Computed values

We ran r²SCAN+rVV10 on wurtzite GaN alloyed with Mg and Zr at 16.7% and 16.7% of the cation sites, respectively ((0001) thin film under -2% biaxial strain, one quasirandom Ga$_{32}$Mg$_{8}$Zr$_{8}$N$_{48}$ supercell) and found that its average Z*$_{Born}$(N) for directions perpendicular to c is -2.74 e and its average cc component of the Born effective charge tensor of N is -2.89 e.
We ran r²SCAN+rVV10 on wurtzite Al0.75Sc0.25N with Ga on 25% of the cation sites (stress-free, one quasi-random Al24Sc12Ga12N48 cell) and found that its average Z*$_{Born}$(N) for directions perpendicular to c is -2.72 e and its average cc component of the Born effective charge tensor of N is -2.87 e.
When w-Al$_{0.75}$Sc$_{0.25}$N with 6.25% Zr and 2.08% compensating vacancies on the cation sublattice ((0001) thin film under 0% biaxial strain, one quasirandom Al$_{32}$Sc$_{12}$Zr$_{3}$N$_{48}$ supercell) is calculated with r²SCAN+rVV10, the average Z*$_{Born}$(N) for directions perpendicular to c is -2.76 e and the average cc component of the Born effective charge tensor of N is -2.97 e.
When wurtzite Al$_{0.83}$Sc$_{0.17}$N alloyed with Lu at 12.5% of the cation sites (cell and ions relaxed to zero stress, single Al$_{34}$Sc$_{8}$Lu$_{6}$N$_{48}$ SQS cell) is calculated with r²SCAN+rVV10, the average Z*$_{Born}$(N) for directions perpendicular to c is -2.71 e and the average cc component of the Born effective charge tensor of N is -2.89 e.
When Zn-doped wurtzite Al$_{0.75}$Sc$_{0.25}$N with 6.25% cation substitution and compensating N vacancies on 2.08% of N sites (cell and ions relaxed to zero stress, single Al$_{33}$Sc$_{12}$Zn$_{3}$N$_{47}$ SQS cell) is calculated with r²SCAN+rVV10, the average Z*$_{Born}$(N) for directions perpendicular to c is -2.69 e and the average cc component of the Born effective charge tensor of N is -2.83 e.
We ran r²SCAN+rVV10 on wurtzite Al$_{0.67}$Sc$_{0.33}$N alloyed with La at 8.33% of the cation sites ((0001) thin film under 0% biaxial strain, one quasirandom Al$_{28}$Sc$_{16}$La$_{4}$N$_{48}$ supercell) and found that its average Z*$_{Born}$(N) for directions perpendicular to c is -2.90 e and its average cc component of the Born effective charge tensor of N is -3.02 e.
We ran r²SCAN+rVV10 on wurtzite GaN alloyed with Zn and Ge at 8.33% and 8.33% of the cation sites, respectively (cell and ions relaxed to zero stress, single Ga$_{40}$Zn$_{4}$Ge$_{4}$N$_{48}$ SQS cell) and found that its average Z*$_{Born}$(N) for directions perpendicular to c is -2.63 e and its average cc component of the Born effective charge tensor of N is -2.76 e.
When wurtzite AlN alloyed with Mg and Zr at 16.7% and 16.7% of the cation sites, respectively ((0001) thin film under -2% biaxial strain, one quasirandom Al$_{32}$Mg$_{8}$Zr$_{8}$N$_{48}$ supercell) is calculated with r²SCAN+rVV10, the average Z*$_{Born}$(N) for directions perpendicular to c is -2.69 e and the average cc component of the Born effective charge tensor of N is -2.83 e.